Simulation summary

GaGeNaO₄ in No. 82 was studied in r²SCAN, where its theoretical density equals 3.78 g/cc, its formation energy ΔE_cp relative to the most competing phases equals 15 meV/atom and its crystal binding energy relative to isolated atoms equals 4.71 eV/atom.

Within r²SCAN, H₄LiPd₃ in No. 221 is found to have a shear modulus of 47 GPa and a Young's modulus E of 127 GPa.

Within r²SCAN, Ge₃La(0001) surface in No. 166 is found to have a surface energy per unit area of 0.5 J/m².

Within r²SCAN, AuS₂Tl in No. 90 is found to have a magnetic moment per atom of 0.0 Bohr magnetons per atom.